Simulation summary

Formula & Space group & Theory & Remark & Formation energy referenced to the R3 phases of Hf$_3$SSe$_5$ and Hf$_3$STe$_5$ [meV/atom] \\
\hline
Hf$_3$STe$_3$Se$_2$ & P1, #1 & optB88-vdW & doubtful: it includes the strain energy of another functional's geometry & 6.198 \\